First-principles data

crystal; space group; theory; result; experiment
SrCu4Au3O12; No. 204; r²SCAN; K0 183 GPa; -
Ac2IrBr; No. 166; r2SCAN+rVV10; "R at λ = 450 nm 30 %; R at λ = 550 nm 30 %; R at λ = 633 nm 27 %; R at λ = 650 nm 28 %"; -
Y3Mg4; No. 176; r²SCAN; "average Bader volume of Y 25.8 Å^3; average Bader volume of Mg 26.6 Å^3"; -
Pt7InGe2Bi2; No. 139; r²SCAN; "reflectance dip wavelength 650 nm; reflectance at the dip 59 %"; -
MgHgSeS; R3m; r2SCAN+rVV10; "C11 81.5 GPa; C12 45.0 GPa; C13 39.3 GPa; C33 85.3 GPa; C44 13.2 GPa; C14 -7.1 GPa"; -
HgCr2O4; No. 227; r2SCAN+U; "E above hull 9 meV atom⁻¹; crystallographic density Dx 7.44 g/cm^3; E_form (SOC) -1.825 eV per atom"; density = 7540 kg/m³ (cubic F)
LiZn2InS4; No. 121; r2SCAN shifted to the HSE06 gap; "lowest photon energy with direct absorption coefficient α_dir ≥ 1 μm⁻¹ 3.25 eV; computed onset energy in excess of the band gap Eg 0.02 eV; lowest photon energy with direct absorption coefficient α_dir ≥ 10 μm⁻¹ 4.06 eV; α_dir(589 nm) 0.00 per μm; theoretical maximum power conversion efficiency of a 0.5 μm thick solar cell from direct absorption 2.5 %"; -
RbNaZnS2; No. 15; r2SCAN+rVV10 shifted to the HSE06 gap; "refractive index along a* (λ = 589 nm) 2.01; nb(589 nm) 2.01; real part of the refractive index for E ∥ c at 589 nm 2.10"; -
ZrRhCuSi2; No. 119; r²SCAN; average volume per atom 15 Å3/atom; -
CoPd3O6; No. 65; r2SCAN+U; "AFM–PM transition temperature TN 25 K; mean-field transition temperature TMF 39 K; Curie–Weiss temperature -33 K; magnon band width 7.5 meV; maximum spin wave speed c_max 3.0 km s⁻¹; minimum spin-wave velocity 2.2 km s⁻¹"; -
TiRuSn; No. 62; r²SCAN; "absolute value of eQV_zz/h at the ruthenium nucleus 66.8 MHz; max. NQR freq. (Ru) 20.0 MHz; main component Vzz of the EFG tensor at Sn 11.3 ×10²¹ V/m²; tin electric field gradient (EFG) asymmetry parameter 0.07"; -
SrCaCrNbO6; No. 7; HSE; computed min. direct gap 3.97 eV; -